Computed values

Formula & Case & Functional & Remark & Mo 3d5/2 binding energy (referenced to the Fermi level, calibrated to one measured line) [eV] & EB(Mo 3d5/2) − EB(substrate Mo 3d5/2) [eV] & Mo 3d5/2 XPS shift due to initial-state effects, measured from the substrate's own peak [eV] & Final-state contribution to the Mo 3d5/2 core-level shift relative to the substrate peak [eV] \\
\hline
p(2×1)-O/Mo(110) (0.5 ML, threefold hollow) & surface Mo atom (bonded to O and 10 Mo, and to C of the adsorbate; 1.1 Å below the adsorbate-free surface's top heavy atom; one of 2 alike) beside reacted GaMe3 (split into C2H6Ga (on O) and CH3 (on Mo)), adsorption density 0.89 nm⁻² & r²SCAN ΔSCF on r²SCAN+rVV10 geometries & its lab check passed, but had no case like this; other products may be lower & 228.16 & 0.26 & 0.35 & -0.09 \\